With HISS, we obtain for Hg2Zn2S3Te(11-20) (P3m1) (slab thickness = 6.1 Å) a computed smallest valence-to-conduction band gap at the same k-point of 2.539 eV.
Calculations on the (1 1 0) facet of Rb2PbO3 (rubidium lead oxide) (Pnma) (slab thickness = 7.9 Å) with HSE03 yield a computed smallest valence-to-conduction band gap at the same k-point of 2.962 eV.
With HSE06+D3(BJ), we obtain for an atomically thin sheet of Bi2Sb4Se4Te5 (Cm) (layer count 1) a computed smallest valence-to-conduction band gap at the same k-point of 1.086 eV.
With HISS+SOC, we obtain for the (0 0 1) facet of MgGaAs (magnesium gallium arsenide) (C2) (slab thickness = 22.5 Å) (remark: doubtful: the cells may differ in a second way, such as a distortion that only some of them made, so their differences needn't come from the stated change) a computed smallest valence-to-conduction band gap at the same k-point of 1.028 eV.
With HSE06, we obtain for BiSb2GaSe6 (Cm) a computed smallest valence-to-conduction band gap at the same k-point of 1.072 eV.
With HSE06, we obtain for InAsO4 (I41/amd) a computed smallest valence-to-conduction band gap at the same k-point of 3.845 eV.
Calculations on Ga5AlP4As2(0 1 0) (Cm) (slab thickness = 5.8 Å) with HSE06 yield a computed smallest valence-to-conduction band gap at the same k-point of 1.233 eV.
With PBEsol, we obtain for the (1 0 0) facet of BaSrSi (barium strontium silicide) (Pnma) (slab thickness = 16.8 Å) (remark: doubtful: the gap is so narrow that the bands may be crossed or inverted) a computed smallest valence-to-conduction band gap at the same k-point of 0.028 eV.
With HISS, we obtain for the (0 1 0) facet of MgBeSe2 (magnesium beryllium selenide) (Cm) (slab thickness = 3.8 Å) a computed smallest valence-to-conduction band gap at the same k-point of 4.672 eV.
Calculations on LiZnCl3 (Cmc21) with r2SCAN+D3(BJ) yield a computed smallest valence-to-conduction band gap at the same k-point of 5.014 eV.
With PBEsol+D3(BJ), we obtain for GaB4As5 (Imm2) a computed smallest valence-to-conduction band gap at the same k-point of 0.450 eV.
Calculations on CdHg2Zn2Te5 (cadmium mercury zinc telluride) (R3m) with HSE06 yield a computed smallest valence-to-conduction band gap at the same k-point of 0.854 eV.